{"compound": "SnCdPbTe3", "space_group": "P3m1", "system": "(11-20)-oriented surface, 6.6 Å film", "method": "AM05", "remark": "doubtful: it includes the strain energy of another functional's geometry", "surface energy γ [J m-2]": 0.4}
{"compound": "Al2NiCo", "space_group": "P2_1", "method": "MEAM (force field)", "V/N [Å³/atom]": 12}
{"compound": "ordered Sn0.0625Si0.4375Ge0.5", "space_group": "P1", "system": "Sb dopant on a Si site (site 2 of 7), 1 in 14", "method": "DFT (LDA)", "theoretical max. energy gap near E_F [eV]": 0.405, "theoretical ε(lowest unoccupied) − ε(highest occupied) [eV]": 0.000}
{"compound": "beta-ThCl4", "system": "(110)-oriented surface, 14.9 Å film", "method": "HSE03", "theoretical band gap E_g [eV]": 5.1}